DFT results

G0W0+BSE run on LaLiSe2 in P-3m1 finished: n at 589 nm including e–h interaction = 2.780